Calculated properties

gas-phase reaction PtMe2(cod) → PtMe2 + cod, cod: 1,5-cyclooctadiene; PBE0-D3(BJ); closest Pt···C distance to the leaving ligand in the undissociated reactant 2.199 Å; longest Pt–C distance to the leaving group in the reactant 2.224 Å; total bond order to the leaving ligand (Wiberg-Mayer analysis) 1.37; net Bader charge on the leaving group in the reactant 0.09 e; D$_{e}$ (frozen fragment geometries) 324 kJ/mol
gas-phase reaction PtCl2(cod) → PtCl2 + cod, cod: 1,5-cyclooctadiene; PBE0-D3(BJ); closest Pt···C distance to the leaving ligand in the undissociated reactant 2.140 Å; longest Pt–C distance to the leaving group in the reactant 2.153 Å; total bond order to the leaving ligand (Wiberg-Mayer analysis) 1.71; net Bader charge on the leaving group in the reactant 0.35 e; D$_{e}$ (frozen fragment geometries) 571 kJ/mol
the gas-phase reaction Pt(MeCp)Me3 → PtMe3 + MeCp; PBE0-D3(BJ); closest Pt···C distance to the leaving ligand in the undissociated reactant 2.305 Å; longest Pt–C distance to the leaving group in the reactant 2.331 Å; total bond order to the leaving ligand (Wiberg-Mayer analysis) 0.84; net Bader charge on the leaving group in the reactant -0.17 e; D$_{e}$ (frozen fragment geometries) 465 kJ/mol